Simulation summary

At the revTPSS level, NbZn2Tl (P4/mmm, no. 123) shows a density of states within about 0.4 eV of the Fermi level of 0.306 states/eV per atom.

According to MGGAC, Y2Co3RuSi2Ge2 (Pmm2, no. 25) (1 + 1 superlattice) has a density of states within about 0.4 eV of the Fermi level of 0.521 states/eV per atom and a spin polarisation near the Fermi level of 15.68 %.

According to MS2, Rh2AlGa (Fm-3m) (1 + 1 superlattice) has a density of states within about 0.4 eV of the Fermi level of 0.375 states/eV per atom.

According to r2SCAN+rVV10, Cr4BC (P4/nbm, no. 125) (1 + 1 superlattice) has a density of states within about 0.4 eV of the Fermi level of 0.767 states/eV per atom.

At the LDA level, Ni3Li (Pm-3m) shows a density of states within about 0.4 eV of the Fermi level of 1.403 states/eV per atom, a spin polarisation near the Fermi level of -16.89 % and a largest spin moment on one atom of 0.258 μB.

According to r2SCAN, VRuCoPt (Pmmm, no. 47) has a density of states within about 0.4 eV of the Fermi level of 0.742 states/eV per atom.

According to LDA (VWN), HfNbPt2Si2 (Pmn2_1, no. 31) has a density of states within about 0.4 eV of the Fermi level of 0.467 states/eV per atom.

According to LDA, WCo4Cu (F-43m) has a density of states within about 0.4 eV of the Fermi level of 1.279 states/eV per atom.

At the LAK level, A15 Mo3Ge (Pm-3n) shows a density of states within about 0.4 eV of the Fermi level of 0.490 states/eV per atom.

According to PBEsol, CoCuAuNi2 (P4mm, no. 99) (1 + 1 superlattice) has a density of states within about 0.4 eV of the Fermi level of 1.130 states/eV per atom, a spin polarisation near the Fermi level of -48.54 % and a largest spin moment on one atom of 1.791 μB.

At the HSE06 level, Zr4IrCu (P4/mmm, no. 123) shows a density of states within about 0.4 eV of the Fermi level of 0.522 states/eV per atom.

At the LDA level, Cs3RbK2BiAs (P3m1) (1 + 1 superlattice) shows a density of states within about 0.4 eV of the Fermi level of 0.799 states/eV per atom.

At the PBEsol level, CoPdSi2 (Pmn21) (2 + 2 superlattice) shows a density of states within about 0.4 eV of the Fermi level of 0.337 states/eV per atom.

At the r2SCAN level, HfZrTi2Ge8 (Pmm2) (2 + 2 superlattice) (remark: doubtful: the k-mesh, or the interpolation on it, may be too coarse) shows a density of states within about 0.4 eV of the Fermi level of 0.314 states/eV per atom.

According to r2SCAN, NbRuCo (P6_3/mmc, no. 194) (remark: doubtful: the average over energy may be far from the value at the Fermi level itself, and can even change the other way) has a density of states within about 0.4 eV of the Fermi level of 0.637 states/eV per atom.

According to PBEsol, NiSiGe (P4/nmm, no. 129) (1 + 1 superlattice) has a density of states within about 0.4 eV of the Fermi level of 0.330 states/eV per atom.